DFT results

* oxygen vacancy with incorporated nitrogen near the interface between amorphous SiO₂ and the amorphous InGaZnO₄ beneath it, distance from interface 1 into the amorphous SiO₂: 1.6 Å: HISS (remark: one site in one model; the same calculation in HSE06 missed its lab check) transition level above valence band of amorphous InGaZnO4 (+1/0) 1.35 eV, transition level above valence band of amorphous InGaZnO4 (0/-1) 2.47 eV
* an O vacancy with added H near the interface of amorphous Al2O3 on amorphous InGaZnO4, 5.1 Å into the amorphous Al2O3 from interface 2: HSE06 (remark: one site in one model; one charge is only metastable; the passivant doesn't stay bonded at the defect; includes a wider rearrangement of the stack; its depth differs with its charge; this method missed its lab check) transition level above valence band of amorphous InGaZnO4 (+3/+2) 5.58 eV, transition level above valence band of amorphous InGaZnO4 (+3/+1) 3.26 eV
* near-interfacial V_O in an amorphous HfO₂/InGaZnO₄ bilayer, both layers amorphous, site in the amorphous InGaZnO₄ film, 2.4 Å off interface 1, bonds to 1 gallium, 2 indium and 1 zinc: HSE06 (remark: one site in one model; one charge is only metastable; the glass itself may hold the carrier; includes a wider rearrangement of the stack; not converged with the cell's size; a lower structure may be missing; this method missed its lab check) transition level above valence band of amorphous InGaZnO4 (+2/+1) 3.58 eV, transition level below conduction band of amorphous InGaZnO4 (+2/+1) -0.96 eV, transition level above valence band of amorphous HfO2 (+2/+1) 3.33 eV, transition level below conduction band of amorphous HfO2 (+2/+1) 2.23 eV, transition level above valence band of amorphous InGaZnO4 (+2/0) 2.98 eV, transition level below conduction band of amorphous InGaZnO4 (+2/0) -0.36 eV